TiO2(101) (anatase, clean surface), surface Ti atom (bonded to H and 5 O; 0.7 Å below the adsorbate-free surface's top heavy atom) beside the adsorbed product of the step SiH3* → SiH2* + H* (earlier: SiH3(NiPr2) dissociates at its bond to NiPr2), surface concentration Γ = 0.86 nm⁻² / r²SCAN on r²SCAN+rVV10 geometries (remark: the product may have lower forms; less sure, as electrons probably drifted into a level that the hole pulls down) / final-state partial charge on Ti from Bader analysis, including the charge of the core hole: 1.93 e
(2×1) Si0.5Ge0.5(100) with one hydrogen atom chemisorbed on each atom of the surface dimers, etch step (*Ge)2(*SiH)Ge• + IF5(g) → (*Ge)2(*SiH)GeF + IF4(g) (the dangling bond taking F from IF5), supercell cross-section 1.22 nm² / rev-vdW-DF2//r²SCAN+rVV10 (remark: r2SCAN+rVV10 missed its lab check on barriers; a barrierless path may exist; one random arrangement of the alloy; other bonds change too; semilocal DFT tends to lower or remove radicals' barriers) / reverse activation energy relative to the adsorbed products: 2.22 eV / overall Ea (max. rise from any state to a later one, incl. desorption): 1.62 eV
aqueous-phase acidic Si–Cl hydrolysis with H3O⁺ in a Si(SiH3)3–Cl cluster representing silicon after halogen etching, cluster-continuum, 1 added explicit waters, etchant at 1 M, direct pathway without adduct intermediate / LC-ωPBE-D3(BJ)/SMD//B3LYP-D4 (remark: this method missed its lab check; a structure keeps a stray imaginary mode; with so few waters the separated reactants lie too high, so the etchant seems too reactive) / Gibbs free energy of the product complex relative to the separated reactants at 25 °C: 77.3 kJ/mol
atomic Sn on a single PtS2 sheet (1T polytype, isolated adatom) / PBEsol (remark: the same calculation in r2SCAN+rVV10 missed its lab check on metal adatoms) / E_ads (vs. isolated atom, negative = bound): -1.950 eV
scission of surface-bound Al(CH3)3Cl into surface-bound Al(CH3)2Cl and CH3 on W(110) / harmonic transition-state theory on optB88-vdW//rev-vdW-DF2 (remark: the same calculation in rev-vdW-DF2 missed its lab check on barriers) / log10 kb (s⁻¹ per site, unit coverages) at 300 °C: 9.5
InAlP2 (P-4m2), Ir on Al's site / r²SCAN with HSE06 band edges (remark: a charge may not be stable) / highest stable defect charge state: 2 e / lowest stable defect charge state: -2 e
amorphous Si36O75H6 cell representing SiO2 with one OH per six silicon atoms, reaction Si-O + CH3OH → Si-OCH3 + H-O of one molecule with one Si-O bond, attack at the Si of one SiO4 unit, 1.61 Å bond taken as typical, leaving O shared by 2 Si with a bridging angle of 156° / rev-vdW-DF2 on r²SCAN+rVV10 geometries (remark: not checked against measurements; the glass is a bond-switching model) / ΔE(free molecule + empty glass → pre-reaction complex): -0.38 eV
the reaction Cu(dmap)2* → Cu(dmap)* + dmap* on Al-terminated θ-CuAl2(001) precovered with 10.9 O per nm², 1.83 nm² cell, dmap: 1-dimethylamino-2-propoxide / optB88-vdW//rev-vdW-DF2 (remark: this method puts whole depositions too far uphill; the surface itself rearranges; the layer rearranges into a higher form than its reference, and a lower one may exist; an adsorbed state may be short-lived; it may split as it lands; the layer rearranges into a lower form than its reference; the layer has a lower arrangement that the search missed) / reaction energy at infinite separation of the adsorbed species: -2.44 eV
e + NbF5(AsH3) → AsH3 + NbF5+ + 2e (dissociative ionization, gas phase) / CCSD(T)//ωB97X-D3(BJ) (remark: not checked against measurements) / thermochemical onset at 0 K: 13.67 eV
amorphous Ta2O5 network, reaction Ta-O + CH3OH → Ta-OCH3 + H-O of one molecule with one Ta-O bond, attack at the Ta of one TaO6 unit, 1.84 Å bond taken as typical, leaving O shared by 2 Ta with a bridging angle of 145° / PBE0-D3(BJ) on r²SCAN+rVV10 geometries (remark: barely checked against measurements; a learned potential made the glass; other bonds change too; probably about 0.2 eV too low, to judge by coupled cluster on molecules; the search is unsure in glasses with a metal; the attacked bond doesn't fully break; includes a lasting rearrangement of the glass; a higher saddle may lie on the way; the search may have missed a lower form) / ETS (vs. free gas + empty glass): 1.95 eV
bare GaAs(110) surface, reaction SiH4(g) → SiH3* + H* (dissociative adsorption; SiH3 goes to the As atom and H to the Ga atom) at two top atoms that face each other across a trough (bare Ga and bare As), periodic surface cell, 1.35 nm² / r²SCAN+rVV10 (remark: this method missed its lab check on barriers) / activation energy with respect to the adsorbed reactant: 0.55 eV / saddle-point energy relative to the separated reactants: 0.20 eV / energy barrier of the reverse step: 0.48 eV / max(Ej − Ei) over all states i and later states j of the reaction path: 0.55 eV
substitutionally Sb-doped MgZnO2 (Pmc21, 6.25% of Mg sites, 1.3×10²¹ cm⁻³), ordered (non-random) alloy, ordered array of neutral dopants, undoped-host r2SCAN cell, site point group Cs, SOC off / HSE06 on r²SCAN geometries (remark: this method missed its lab check; another form is close in energy, and other methods may prefer it) / shift of the absorption onset to higher energy on filling the rigid bands of the undoped host with as many electrons: 1.117 eV / m*e,opt of the undoped host in the RBA at matched carrier density: 0.488 mₑ / unscreened plasma energy of the undoped host in the rigid-band approximation at the same electron concentration: 1.93 eV
atomic N adsorbed on Mo(110) precovered with 8.9 Cl per nm², 1.12 nm² cell / rev-vdW-DF2 (remark: the layer rearranges into a higher form than its reference, and a lower one may exist) / d_min(N–Mo), adsorbate N to surface Mo: 2.01 Å
all-amorphous ZrO2-on-Al2O3 stack, O atom (bonded to 4 Al at 1.78 to 2.16 Å; 4.9 Å from the defect's centre; 3.3 Å into the amorphous Al2O3 from the interface) at interstitial H (charge +1; 1.8 Å into the amorphous Al2O3 from the interface) in a stack / r²SCAN ΔSCF on HSE06 geometries (remark: atoms' shifts narrowly missed their lab check; one small model of the interface; includes this model's interface dipole) / O 1s binding energy shift relative to the average inside the defect-free amorphous ZrO2: 1.55 eV
TS1 for Ge-Sn cleavage of GeH2(OH)-SnH3 (GeSn cluster model) by aqueous F⁻, 3 further explicit waters, etchant at 1 mol/L, direct path with no adduct; at this point: Ge-F forms, Ge-O forms and Ge-Sn breaks / ωB97M-V/SMD//B3LYP-D4 / Wiberg bond order between the central Ge and the leaving Sn: 0.48 / IAO-derived charge of the germanium center: 1.04 e / charge of the departing Sn atom in the intrinsic atomic orbital basis: 0.01 e / Wiberg index of the developing Ge···F bond: 0.56
Ni substituting for Si at the (112)[1-10] symmetric tilt grain boundary in C11b WSi2, one solute atom per 0.82 nm² / PBEsol (remark: not checked against measurements; the solute relaxes over 1 Å off that site) / segregation energy at the most stable site, relative to a substitutional site in bulk WSi2 (negative = favorable segregation): -0.89 eV
gaseous Bi(NMe2)3, name: tris(dimethylamido)bismuth / binary-encounter-Bethe (BEB) theory on G0W0 levels//ωB97X-D3(BJ) (remark: not checked against measurements) / electron-impact total ionization cross section (TICS) at 50 eV: 30.5 Å² / electron-impact total ionization cross section (TICS) at 70 eV: 31.9 Å² / electron-impact total ionization cross section (TICS) at 100 eV: 30.6 Å² / electron-impact total ionization cross section (TICS) at 200 eV: 23.9 Å² / electron-impact total ionization cross section (TICS) at 500 eV: 13.8 Å² / electron-impact total ionization cross section (TICS) at 1000 eV: 8.32 Å²
rhombohedral Bi2Te3 (R-3m), Na on Bi's site / HSE06 + a hydrogenic model with r²SCAN's band mass (remark: spin-orbit coupling matters here, and is left out; this method missed its lab check) / charge-state transition level (−/0) referenced to the VBM: 0.00 eV / charge-state transition level (−/0) under the CBM: 0.86 eV / charge-state transition level (2−/−) referenced to the VBM: 0.00 eV / charge-state transition level (2−/−) under the CBM: 0.86 eV
amorphous SiO2 with 4.1 OH per nm², band of the bend of OH bonded to Si (the 2nd highest in wavenumber of 3 such; one mode per cell) at the reacting site before the step O-H* + SiMe3(OMe) → O-SiMe2(OMe)* + CH4, 1.5 nm² cell / PBEsol (remark: not checked against measurements; one small patch, and a learned potential made the glass; rough, from few k-points) / in-plane IR intensity per cell (x + y): 24 km/mol
bare wurtzite ZnO(10-10), C atom (in C2H3O2; bonded to 2 O and C) of reacted acetic acid (split into C2H3O2 (on Zn) and H (on O)), coverage 0.75 per nm² / PBEsol ΔSCF on r²SCAN+rVV10 geometries (remark: other products may be lower; less sure, as electrons probably drifted into a level that the hole pulls down) / C 1s core ionization energy (relative to the vacuum level of the surface with no adsorbate, calibrated using one experimental peak): 293.45 eV
cubic Y2O3, (Si_Y + Al_Y) complex, charge 0, spin 1/2, on the Y site with 6 O at a mean 2.28 Å and the Y site with 6 O at a mean 2.28 Å, about C1 symmetry, nucleus: O with 4 Y at 2.22 to 2.37 Å, 2.37 Å from the atom with the most spin / r²SCAN on HSE06 geometries (remark: this charge is never the stable one) / ¹⁷O quadrupolar coupling constant CQ: -1.01 MHz / integrated spin magnetization in the atom's Voronoi volume: 0.057 electrons
a-InGaZnO (In:Ga:Zn = 1:4:1), Ga atom (bonded to 4 O at 1.81 to 1.89 Å) (the highest in coupling of 4 such), pristine, quenched model 3 / LAK on r²SCAN geometries (remark: such values missed their lab check; a learned potential made the glass) / ⁷¹Ga quadrupolar coupling constant C_Q: 22.8 MHz
4H-SiC (P63mc), Mg on Si's site next to Mg on Si's site, 4H polytype, charge 0, spin 2, on the hexagonal site of Si and the quasi-cubic site of Si, about C1 symmetry / PBEsol on HSE06 geometries (remark: a state with opposed spins is lower; the ground state is unsure) / combined contribution of all carbon atoms to the net spin magnetisation: 3.54 electrons / combined contribution of all magnesium atoms to the net spin magnetisation: 0.19 electrons / combined contribution of all silicon atoms to the net spin magnetisation: 0.27 electrons
α-Al2O3 (R-3c), Si on Al's site next to Zr on Al's site, in its lowest form at each charge / DD-r²SCAN (remark: the pair may not be bound; not checked against measurements) / ΔV_rel (q = +2, EF = EV): 8.2 Å^3 / relaxation volume of the defect with charge +2, electron chemical potential at the CBM: 24.3 Å^3 / sensitivity of the defect formation energy to biaxial tensile strain in the (001) plane, charge state +2, electron chemical potential at the VBM: -100 meV/% / lowest slope of formation energy vs. tensile strain among defect orientations, uniaxial stress along [100], charge +2, Fermi level at the valence band maximum: -36 meV/% / upper limit over orientations of the formation energy vs. tensile strain slope, uniaxial stress along [100], charge +2, Fermi energy at the valence band edge: -34 meV/%
amorphous In-Ga-O with In:Ga = 3:1, In atom (bonded to 6 O; 2.66 Å from the defect) at an O vacancy (charge 0; the missing O was bonded to 2 In and 2 Ga; nearest metals Ga at 1.5 Å, Ga at 1.7 Å, In at 2.5 Å, In at 2.7 Å and In at 3.6 Å) / r²SCAN (remark: such values missed their lab check, which had only other elements; a learned potential made the glass) / C_Q(¹¹⁵In): 252 MHz / quadrupolar asymmetry parameter ηQ: 0.55
monolayer GaInSeTe2 in the α-In2Se3 structure (bottom to top: Te-Ga-Se-In-Te), relaxed from a polar start, tetrahedral metal below and octahedral metal above / PBEsol (remark: not checked against measurements) / energy of the valence band top measured from the vacuum level above: -5.325 eV / conduction band minimum relative to the top vacuum level: -4.925 eV
wurtzite BeO (P63mc), Ga on Be's site, charge -1, no free-carrier scattering, averaged over directions / PBEsol (partly with r²SCAN force constants) + T-matrix and Boltzmann transport (remark: the same calculation in r2SCAN missed its lab check on dopants that give free carriers; the defect's scattering is probably a little low) / defect concentration giving ΔκL/κL,0 = −10% at room temperature: 3.5e+18 per cm³ / defect concentration giving ΔκL/κL,0 = −50% at room temperature: 4e+19 per cm³
an extra Ga atom in amorphous SiO2 with one OH group to six Si, charge +3, Fermi level at mid-gap, mean over cells' lowest sites / DD-PBE0 on r²SCAN geometries (remark: not checked against measurements; the glass is a bond-switching model) / solution energy referenced to the isolated Ga atom: 0.98 eV
amorphous form of Ga2O3, O atom (bonded to 3 Ga at 1.87 to 1.93 Å) (the 2nd highest in coupling of 3 such), pristine, quenched model 8 / r²SCAN with semicore states (remark: such values missed their lab check; a learned potential made the glass) / ¹⁷O quadrupole coupling constant (C_Q): 3.59 MHz
Ag (Fm-3m), point defect C_i, most stable position, C coordination: 6 Ag / r²SCAN (remark: rough, from a coarse k-mesh) / trace of the relaxation volume tensor: 7.1 Å^3
perovskite (CaTiO3)_8 cell with 1 O missing and Zn occupying 1 of the Ti positions, zero-stress geometry in P1, lowest-energy atomic arrangement found, axes chosen so that apc ≤ bpc ≤ cpc / PBEsol (remark: not checked against measurements; the cell is polar, so this may be a frozen ferroelectric's response; includes local shifts around the defects) / formal-charge ionic polarization: 7.3 μC/cm²
gaseous SnF4(OH2), name: aquatetrafluorotin / CCSD(T)//ωB97X-D3(BJ) (remark: not checked against measurements) / vertical ionization energy: 14.47 eV / EA (vertical): 0.73 eV / EA_ad (anion is a loosely bound fragment complex): 2.12 eV / anion vertical detachment energy (anion consists of loosely bound fragments): 4.48 eV